Calculated properties

formula & system & method & remark & isotropic hf interaction constant a of ⁶⁹Ga [MHz] & Ga-69 dipolar hyperfine constant A$_{dip}$ (A∥ = A$_{iso}$ + 2A_dip) [MHz] \\
\hline
GaN & $\mathrm{Ag_{Ga}}$, charge 0, spin 1, about Cs symmetry, nucleus: Ga with 4 N at 1.92 to 1.96 Å, 3.86 Å from the atom with the most spin, mean of 2 alike & DD-PBE0 on HSE06 geometries & the isotropic part lacks core polarization & -11.1 & 1.33 \\